First-principles data

With transition-state theory on optB88-vdW//r²SCAN+rVV10, we obtain for the reaction O-H* + Hf(NEtMe)4 → O-Hf(NEtMe)3* + HNEtMe (Hf(NEtMe)4 = tetrakis(ethylmethylamido)hafnium) at a full inhibitor layer of bis(dimethylamino)dimethylsilane (bound by SiMe2(NMe2)2 + H* → SiC4H12N* + C2H7N; 2.1 per nm²) on amorphous SiO2 with 4.1 OH per nm² (1.45 nm² cell, gas at 10 Pa) (remark: not checked against measurements; from a constrained structure, not a true saddle; one patch of a glass that a learned potential made; the slab has a lower form; with estimated vibrations) an Arrhenius activation energy for reaction from the adsorbed state (250 °C) of 0.74 eV, a log10 of the rate constant from the adsorbed state in s⁻¹ at 250 °C of 1.6, a log10 of the rate constant of the reverse reaction in s⁻¹ at 250 °C of 3.5 and a lg of the reactive collision probability at the surface at 250 °C of -9.1.